Simulation summary

According to r²SCAN, K3YU2O9 in P-3m1 has a n(K 3p) per atom summed over filled states of 6.0, a band center ε_3p − E_VBM of occupied K states of -11.79 eV, a n(Y 4d) per atom summed over filled states of 1.2, a band center ε_4d − E_VBM of occupied Y states of -2.27 eV, a n(U 6d) per atom summed over filled states of 1.8 and a band center ε_6d − E_VBM of occupied U states of -2.95 eV.
At the r²SCAN level, Sc4RhZn2Ga in R-3m (remark: metallic, and in good metals electrons carry most of the heat) shows a Pugh ratio (K/G) of 2.01, a speed of longitudinal sound waves of 5.37 km s⁻¹, a transverse elastic wave velocity vt of 2.94 km s⁻¹, an average sound velocity of 3.28 km s⁻¹, a T_Debye of 372 K and a glass limit of κ_lat of 0.91 W/(m·K).
According to r²SCAN, Ti2MoGe in P4/mmm has a volume-normalized absorption cross section of a small nanosphere in water (400–700 nm) of 9.3 μm²/μm³ and a volume-normalized absorption cross section of a small nanosphere in water (700–1350 nm) of 3.9 μm²/μm³.
At the r²SCAN level, Mg5Zn2In4 in Pbam shows an ε1 at 633 nm of -31 and an imaginary part of the dielectric function at 633 nm of 18.
At the HSE06 level, Y6FeBr10 in P-1 shows a calculated direct band gap of 0.71 eV.
At the r²SCAN level, Fe3Au4 in I4/mmm shows a ΔHf of 0.06 eV/atom.
At the r2SCAN+U level, MgNb4VO12 in P1 shows an avg. Bader vol. (Mg) of 4.7 Å3, an avg. Bader vol. (Nb) of 9.3 Å3, an avg. Bader vol. (V) of 9.5 Å3 and an avg. Bader vol. (O) of 14.1 Å3.
At the r²SCAN level, ordered Ba0.5Sr0.5 in P21/m (remark: metallic, and in good metals electrons carry most of the heat) shows a Pugh ratio (K/G) of 1.51, a speed of longitudinal sound waves of 2.47 km s⁻¹, a transverse elastic wave velocity vt of 1.46 km s⁻¹, an average sound velocity of 1.62 km s⁻¹, a T_Debye of 122 K and a glass limit of κ_lat of 0.19 W/(m·K).